First-principles data

With PET-OMat-S (machine-learned potential), we obtain for TiN an E_form of -1.78 eV/atom. As measured, it has a formation enthalpy of -336.6 kJ/mol (NaCl type).

With vdW-DF2, we obtain for Ba2SrMgSe4 (space group P2/m) (remark: doubtful: it includes the strain energy of another functional's geometry) an E_form of -2.02 eV/atom.

Calculations on tetragonal NbMnNi2 (space group No. 139) with PBEsol yield an E_form of -0.18 eV/atom.

Calculations on cubic BaSnO3 with PBEsol yield a cell parameter a of 4.125 Å, a calculated density of 7.194 g/cc, a mean nearest-neighbor separation of 2.233 Å and a mean bond length at the Ba site for 12-fold coordination of 2.917 Å. As measured, it has a = 4.108 Å (cubic perovskite) and a density of 7.24 g/cm³.

With N12, we obtain for rhombohedral InBiTeSe (space group No. 160) (periodic 1/1 multilayer) a mean atomic volume of 30.8 A^3/atom.

Calculations on Rh3Sn (space group Pm-3m) with LAK (remark: doubtful: it includes the strain energy of another functional's geometry) yield an E_form of -0.20 eV/atom.

With LDA, we obtain for cubic Laves phase NbCo2 a density of states within about 0.4 eV of the Fermi energy of 1.467 states/eV per atom.

With LDA, we obtain for orthorhombic Ti3Te (space group No. 63) (remark: doubtful: it includes the strain energy of another functional's geometry) an E_form of -0.35 eV/atom.

Calculations on InCu (space group P63/mmc) with HSE06 yield a theoretical electronic band gap of 0.00 eV.

Calculations on tetragonal TaTiIr2Rh2Zn2 (space group No. 115) (periodic 2/2 multilayer) with r2SCAN (remark: doubtful: the average over energy may be far from the value at the Fermi level itself, and can even change the other way) yield a density of states within about 0.4 eV of the Fermi energy of 0.301 states/eV per atom.

Calculations on CsRbC2N2 (space group Pc) (2 + 2 superlattice) with PBEsol yield a bulk elastic modulus of 17 GPa.

With PET-OMat-S (machine-learned potential), we obtain for monoclinic ordered Cd0.5Zn0.25Hg0.25S (space group No. 6) (periodic 1/1 multilayer) a mean atomic volume of 24.8 A^3/atom.

Calculations on a sheet of Sb2S2Te with LDA yield a theoretical electronic band gap of 1.02 eV.

With HSE06, we obtain for hexagonal La2NiCuAs2 (space group No. 187) a density of states within about 0.4 eV of the Fermi energy of 0.509 states/eV per atom, a GH of 50.15 GPa, a Young's modulus E in the Hill approximation of 127.9 GPa, a C11 of 183.1 GPa, a C12 of 74.13 GPa and a C13 of 52.19 GPa.

With r2SCAN, we obtain for tetragonal Zr2PtCo3Si4 (space group No. 115) an E_form of -0.80 eV/atom.

With HSE06, we obtain for orthorhombic In3Ga3As2Sb4 (space group No. 21) (periodic 1/1 multilayer) a mean atomic volume of 23.7 A^3/atom.